{"compound": "MgCd₄ZnSe₆", "space_group": "P3m1, trigonal", "method": "DFT (PBEsol)", "calculated minimum direct band gap [eV]": 0.775}
{"compound": "Gd₆Ga₂CO", "space_group": "Fm3̄m, cubic", "method": "r2SCAN meta-GGA", "density of electronic states g(E) within roughly 0.4 eV on either side of the Fermi level [states/eV per atom]": 0.321, "spin polarization near E_F [%]": 28.43, "polycrystalline shear modulus in the Voigt-Reuss-Hill approximation [GPa]": 55.93, "E_VRH [GPa]": 136.5, "Γ-point frequency of the computational cell's topmost phonon branch [cm-1]": 434.4, "largest atomic spin magnetic moment [μ_B]": 7.084}
{"compound": "In₅AlSb₆", "space_group": "P4̄m2, tetragonal", "method": "optB86b-vdW", "remark": "doubtful: it includes the strain energy of another functional's geometry", "enthalpy of formation [eV/atom]": -0.06}
{"compound": "Cr₂AlGaS₆", "space_group": "Cm, monoclinic", "method": "r²SCAN+rVV10", "V/N [Å³ per atom]": 19.3}
{"compound": "Ta₂WB₆", "space_group": "R3̄m, rhombohedral", "method": "HSE06 hybrid DFT", "enthalpy of formation [eV/atom]": -0.49}
{"compound": "In₃AlPSb₃", "space_group": "Amm2, orthorhombic", "method": "HSE12s", "calculated minimum direct band gap [eV]": 0.444, "hole effective mass m_h* harmonically averaged over directions [m0]": 0.108}
{"compound": "hexagonal delafossite ScCuO₂", "system": "[0001]–[112̄0] shear strain: +3.38%", "method": "DFT (PBEsol)", "remark": "doubtful: differences from other cells or methods may come from unequal k-meshes, smearings or other settings", "isotropic average of the lattice thermal conductivity tensor at 300 K [W/mK]": 17.55, "κ_lat ⊥ c at 300 K [W/mK]": 15.46, "lattice thermal conductivity κ_L along c at 300 K [W/mK]": 21.73, "average κ_L at 300 K (isotopically pure) [W/mK]": 17.89}
{"compound": "Hf3Ti3Fe4Ni2", "space_group": "I4/mmm", "method": "DFT-LDA", "remark": "doubtful: it includes the strain energy of another functional's geometry", "alloy formation enthalpy from the P4/mmm parent compounds Hf₃Fe₂Ni and Ti₃Fe₂Ni [meV per atom]": 28.71}